Calculated properties

monoclinic PtReS4 (P2/m) | PBE | density of states within about 0.2 eV of the Fermi energy: 0.545 states/eV per atom
RuIrPtNi (Pmmm) | vdW-DF-cx | computed band gap: 0.00 eV
tetragonal HfO6Sr2Zr (I4/m) | MACE-MPA-0 (machine-learned potential) (remark: without LO-TO splitting) | maximum zone-center phonon frequency (no LO-TO splitting): 775 cm^-1
orthorhombic Mn2Si5V4 (Ibam) | PBE | V/N: 13.1 Å^3/atom